vdW-DF-C09 gives Zn2Mg2CaSrGe4 in C222 a density of states within about 0.4 eV of the Fermi energy of 0.323 states/eV per atom.

HSE06 gives zirconium monogermanide (ZrGe) in Cmcm a density of states within about 0.4 eV of the Fermi energy of 0.307 states/eV per atom.

HISS predicts that RhIr6Ti in Fm-3m has a density of states within about 0.4 eV of the Fermi energy of 0.548 states/eV per atom.

HSE06 predicts that a substitutional gallium impurity at the zinc site (GaZn) in Mn2ZnTe4 in I4_1/amd (substituted fraction x = 1/4) has a density of states within about 0.4 eV of the Fermi energy of 0.296 states/eV per atom, a DOS spin polarization near E_F of 92.56 %, a total spin moment m_s of the cell of 33 Bohr magnetons and a largest atomic spin magnetic moment of 4.469 Bohr magnetons.

LDA gives a neutral native bismuth interstitial (Bi_i) in Bi2Ti6N in P-3m1 (27-atom supercell) a density of states within about 0.4 eV of the Fermi energy of 0.866 states/eV per atom.

PBEsol gives a substitutional tin impurity at the silicon site (SnSi) (next to 4 Ge, 1 Mo, 1 Si and 4 W) in MoWGeSi3 in P4mm (substituted fraction x = 1/12) a density of states within about 0.4 eV of the Fermi energy of 0.175 states/eV per atom.

HSE06 predicts that a substitutional hafnium impurity at the molybdenum site (HfMo) in beta-molybdenum digermanide (substituted fraction x = 1/16) has a density of states within about 0.4 eV of the Fermi energy of 0.194 states/eV per atom.

PBEsol+D3 gives CuSrAs in P-6m2 a density of states within about 0.4 eV of the Fermi energy of 0.242 states/eV per atom.

PBEsol predicts that a substitutional gold impurity at the silver site (AuAg) in Zn2AgMg4Sr in R-3m (substituted fraction x = 1/4) has a density of states within about 0.4 eV of the Fermi energy of 0.430 states/eV per atom.

HSE06 predicts that a substitutional nickel impurity at the manganese site (NiMn) in L10 MnPt (substituted fraction x = 1/16) has a density of states within about 0.4 eV of the Fermi energy of 0.258 states/eV per atom, a DOS spin polarization near E_F of 3.42 %, a total spin moment m_s of the cell of 3.182 Bohr magnetons and a largest atomic spin magnetic moment of 4.407 Bohr magnetons.

HSE06 gives a neutral vacancy on the molybdenum sublattice (VMo) (8-fold site) in Mo2WTa2 in Fmm2 (35-atom supercell) a density of states within about 0.4 eV of the Fermi energy of 0.569 states/eV per atom.

HSE06 gives MnCuSrTe3 in P2_1/m a density of states within about 0.4 eV of the Fermi energy of 0.402 states/eV per atom, a DOS spin polarization near E_F of 70.95 % and a largest atomic spin magnetic moment of 4.493 Bohr magnetons.